formula & space group & case & method & remark & result \\
\hline
Mo(110) surface with a 1/2 ML (2×1) oxygen overlayer in threefold sites & - & C atom (bonded to 3 H and Si; one of 3 alike) of intact adsorbed SiMe3Cl, coverage 0.89 per nm² & r2SCAN ΔSCF on r2SCAN+rVV10 geometries & not checked against measurements; at best metastable, as a reacted form is lower & initial-state part of the C 1s shift (relative to C bonded to 3 H and Si in gaseous SiMe3Cl, after adding the adsorbate-free surface's work function) 1.08 eV \\
the reaction cyclo[C(C(C)(CH3))CHCHC(CH2)CHCH]* → cyclo[C(C(C)(CH2))CHCHC(CH2)CHCH]* + H* on Ru(0001) & - & - & harmonic transition-state theory on optB88-vdW//rev-vdW-DF2 & the same calculation in rev-vdW-DF2 missed its lab check on barriers & log10 of the forward rate constant in s⁻¹ at 200 °C 5.0; log10 of the forward rate constant in s⁻¹ at 300 °C 6.4; log10 of the forward rate constant in s⁻¹ at 400 °C 7.3; common logarithm of the rate constant of the back reaction in s⁻¹ per site, at 300 °C and unit coverages 6.9 \\
the reaction C2H2* → 2 CH* on Rh(111) precovered with 3.0 CHC per nm² & - & 1.01 nm² cell & rev-vdW-DF2 & this method missed its lab check on clean surfaces' barriers; the clean surface's value is doubtful & E$_{TS}$(covered) − E$_{TS}$(clean), both relative to the gas phase 0.39 eV \\
amorphous phase of Al$_{2}$O$_{3}$ & - & reaction Al-O + NH3 → Al-NH2 + H-O of one molecule with one Al-O bond, at one 1.91 Å bond picked as typical, with the attacked Al bonded to 5 O, and the leaving O to 4 Al at angles of 91°, 92° and 156° to the bond & r2SCAN+rVV10 & this method missed its lab check on reaction energies; a learned potential made the glass; other bonds change too; the search is unsure in glasses with a metal; the attacked bond doesn't fully break & Δ$_{r}$E relative to the infinitely separated molecule and glass, negative if exoergic 2.22 eV \\
indium-doped ZrO$_{2}$ in the polar Pca2_1 phase, In on 12.5% of cation sites with compensating V_O on 3.12% of O sites & - & stress-free, one quasi-random Zr28In4O62 cell & r2SCAN & not checked against measurements & direction-averaged optical permittivity 4.91 \\
bare TiN(100) & - & reaction [C5H7O2]* + Ru(C6H6)(chd) → [C5H7O2]Ru(C6H6)* + chd (Ru(C6H6)(chd) = (benzene)(1,3-cyclohexadiene)ruthenium) at a full inhibitor layer of acetylacetone (enol) (bound by Hacac → C5H7O2* + ½ H2; 3.4 per nm²), 1.78 nm² cell, gas at 10 Pa & transition-state theory on optB88-vdW//r2SCAN+rVV10 & not checked against measurements; from a constrained structure, not a true saddle; its electronic state is in doubt; the final products' energy is unknown; with estimated vibrations & log₁₀ of the net reaction rate per surface site (s⁻¹) at 150 °C, side reactions ignored -56.8; log₁₀ of the net reaction rate per surface site (s⁻¹) at 250 °C, side reactions ignored -46.2; log₁₀ of the net reaction rate per surface site (s⁻¹) at 350 °C, side reactions ignored -38.9 \\
α-cristobalite SiO$_{2}$(101) surface with 4.9 single silanol groups per nm² & - & P atom (in a molecule with no bond to the surface; bonded to 3 O and C) of intact adsorbed BuPO3H2, coverage 0.61 per nm² & r2SCAN+rVV10 & - & minimum P–O bond length 1.49 Å; maximum bond distance r$_{max}$(P–O) 1.58 Å; d(P–C) 1.79 Å; perpendicular height above the outermost heavy atom of the adsorbate-free substrate 1.8 Å \\
gaseous Cu(NMe2) & - & name: (dimethylamido)copper & ωB97X-D3(BJ) & - & R_Cu–N 1.829 Å \\
beta-silicon nitride & - & Au$_{\mathrm{Si}}$ center, charge -1, atom: N with 2 Si at 1.67 to 1.69 Å and 1 Au at 1.97 Å, 2.0 Å from the defect & r2SCAN ΔSCF & such values missed their lab check; the ground state's spin is unsure & N 1s core-level shift relative to the same site in the perfect crystal -1.19 eV; N 1s XPS chemical shift vs. the mean of all nitrogen sites in the defect-free crystal -1.49 eV; initial-state N 1s binding-energy shift with respect to the corresponding site in the pristine crystal -0.49 eV; screening contribution to the N 1s binding-energy shift with respect to the corresponding site in the pristine crystal -0.70 eV \\
the reaction CHCHCHCC* → CHCHCH* + C2* on Si-terminated CoSi2(111) precovered with 16.1 Si per nm² & - & 1.12 nm² cell & harmonic transition-state theory on optB88-vdW//rev-vdW-DF2 & the same calculation in rev-vdW-DF2 missed its lab check on clean surfaces' barriers; the surface itself rearranges; the products may have a lower form, or attract & common logarithm of the rate constant of the back reaction in s⁻¹ per site, at 300 °C and unit coverages 9.7 \\
first transition state in the aqueous oxidation of the Si-Si bond of SiH(OSiH3)2-SiH3 (a cluster model of silicon's native oxide) by H2O2 & - & 3 further explicit waters, etchant at 1 mol/L, multistep oxidation; at this point: Si-O forms and H transfer & B3LYP-D4/C-PCM & - & length of the Si–Si bond to the leaving group 2.354 Å; imag. freq. (abs. value) 406 cm-1; forming Si–O bond distance 1.972 Å; angle θ between the incipient bond and the bond to the leaving group (LG) 87 ° \\
monoclinic zirconia & P2$_{1}$/c & Sn$_{\mathrm{Zr}}$ center, charge -2, atom: O with 3 Zr at 2.11 to 2.19 Å and 1 Sn at 2.60 Å, 2.6 Å from the defect & r2SCAN & - & ground-state partial charge on oxygen from Bader analysis -1.34 e; Δq$_{Bader}$(O) relative to the pristine bulk 0.02 e \\
LaPt$_{2}$Si$_{2}$ & P4/nmm & r2SCAN structure & HSE06 & - & (ρ₀λ)_a, constant mean free path 10.1 ×10⁻¹⁶ Ω m²; ρ₀λ product along c (constant mean free path approximation) 38.2 ×10⁻¹⁶ Ω m²; ρλ (constant λ, from direction-averaged σ) 13.3 ×10⁻¹⁶ Ω m² \\
2H-molybdenum disulfide & P6$_{3}$/mmc & Pt$_{\mathrm{Mo}}$ center & r2SCAN+rVV10 with HSE06 band edges & spin-orbit coupling matters here, and is left out; less sure for a partly filled d or f shell; a charge may not be stable & (1-/2-) level relative to the valence band maximum 1.35 eV; (1-/2-) level's depth below the conduction band minimum 0.12 eV \\
the aqueous cleavage of the Sc-O bond of Sc(OH)2(H2O)-OSc(OH)2(H2O) (a cluster model of Sc2O3) by HCl & - & 3 further explicit waters, etchant at 1 mol/L, its parts already together, a path on which the metal first binds the new group & ωB97M-V/SMD//B3LYP-D4 & this method missed its lab check; the metal has fewer neighbors than in many solids, so may react far more easily than its film; the metal may hold too few waters; ωB97M-V's barriers on metals are below measured ones; forms with a further bridge, which can be much lower, were left out & gas-phase ΔE$_{el}$ part of the activation Gibbs energy at 25 °C 49.3 kJ/mol; continuum solvation component of the Gibbs free energy barrier at 25 °C 18.5 kJ/mol; ZPE contribution to ΔG‡ at 25 °C -0.5 kJ/mol; ΔH‡_thermal (25 °C, excl. ZPE) -4.8 kJ/mol; entropic contribution (−TΔS‡) to the Gibbs free energy of activation at 25 °C 8.3 kJ/mol \\
tungsten & Im$\bar{3}$m & in shear on (112) along [11-1], other stresses relaxed & PBEsol & - & τ$_{true}$ at shear strain γ = 1.4% 2.29 GPa; τ$_{true}$ at shear strain γ = 3.5% 5.70 GPa; τ$_{true}$ at shear strain γ = 7% 10.9 GPa; τ$_{true}$ at shear strain γ = 10.5% 15.1 GPa; τ$_{true}$ at shear strain γ = 14% 18.2 GPa; τ$_{true}$ at shear strain γ = 17.5% 20.3 GPa \\
ion-pair production of [NH$_{2}$]⁺ and [NH$_{2}$]⁻ from N$_{2}$H$_{4}$ by electron impact in the gas phase & - & parent molecule: hydrazine & CCSD(T)//ωB97X-D3(BJ) & not checked against measurements & thermochemical threshold E$_{th}$(0 K) 13.09 eV \\
the gas-phase dissociative ionization e⁻ + (CF3CO)2O → CF3CO2 + CF3CO⁺ + 2 e⁻ & - & parent molecule: trifluoroacetic anhydride & ωB97M-V//ωB97X-D3(BJ) & - & thermochemical threshold E$_{th}$(0 K) 12.48 eV \\
Si-terminated CoSi$_{2}$(111)/Ru(0001) coincidence interface containing interstitial N & - & one solute atom per 0.86 nm², matched at 7:13 surface cells, rotated by 5.2°, Ru strained by 2% and 2% & PBEsol & the same calculation in r2SCAN missed its lab check; an idealized interface, with no sites tried inside the Ru; the conductor would break within itself first & solute-induced change in the work of separation per solute atom in the Rice-Wang model, solute on the CoSi$_{2}$ side after fracture (negative = embrittling) -0.11 eV \\
In$_{2}$O$_{3}$ (amorphous) & - & O atom (neighbours In at 2.12 Å (which has 5 O), In at 2.13 Å (5 O), In at 2.19 Å (6 O), In at 2.26 Å (6 O)), defect-free, quenched sample 4, 1 eV broadening, energy scale calibrated to ZnO's measured peak & r2SCAN with a full core hole & not checked against measurements; a learned potential made the glass & X-ray absorption cross-section σ at O K-edge peak 1 of 3 1.09 Mb; O K-edge XAS intensity at the top of peak 2 of 3 (as a cross section) 0.87 Mb; absolute height of the 3rd of 3 oxygen K-edge absorption peaks 0.33 Mb \\
gas-phase reaction Y(NEtMe)3 + NH3 → Y(NH2)(NEtMe)2 + HNEtMe & - & - & CCSD(T)//PBE0-D3(BJ) & not checked against measurements; the saddle lies below the separated products; the reactants first form a complex; the barrier from the reactants' complex may be much higher & apparent enthalpy barrier of the single step at 298 K, relative to infinitely separated reactants -61.9 kJ/mol \\
amorphous oxide with a metal composition of In:Ga:Zn = 10:1:1 & - & O atom (bonded to 3 In and 1 Ga; 2.52 Å from the defect) at interstitial H (charge -1; as a hydroxyl; nearest metals In at 2.6 Å, Ga at 2.7 Å, In at 2.7 Å, In at 2.7 Å and In at 2.8 Å) & HSE06 on r2SCAN geometries & such values missed their lab check; a learned potential made the glass; it may ionize in a larger cell; metals trap two of the electrons, and in HSE06 such forms are almost never as stable as charge +1 & NQCC C_Q for ¹⁷O 2.41 MHz \\
isolated system of one neutral yttrium atom and one neutral technetium atom & - & lowest electronic state found, the interaction energy over the bare nuclei's repulsion & scalar-relativistic r2SCAN & not checked against measurements & ratio of the interatomic potential to the unscreened nuclear Coulomb repulsion at 0.3 Å 0.126; ratio of the interatomic potential to the unscreened nuclear Coulomb repulsion at 0.35 Å 0.0993; ratio of the interatomic potential to the unscreened nuclear Coulomb repulsion at 0.4 Å 0.0808; ratio of the interatomic potential to the unscreened nuclear Coulomb repulsion at 0.45 Å 0.0641; ratio of the interatomic potential to the unscreened nuclear Coulomb repulsion at 0.5 Å 0.0510; ratio of the interatomic potential to the unscreened nuclear Coulomb repulsion at 0.6 Å 0.0340 \\
bare NiAl (110) substrate & - & surface Ni atom (bonded to 6 Al and 4 Ni, and to Sn of the adsorbate; 0.2 Å below the adsorbate-free surface's top heavy atom) beside reacted SnCl4 (split into Cl3Sn (on Al and Ni) and Cl (on Al and Ni)), coverage 1.08 per nm² & RPBE ΔSCF on r2SCAN+rVV10 geometries & its lab check passed, but had no case like this; other products may be lower & Ni 2p3/2 binding energy (referenced to the Fermi level, calibrated to one measured line) 853.04 eV; Ni 2p3/2 binding energy shift relative to the substrate peak 0.17 eV \\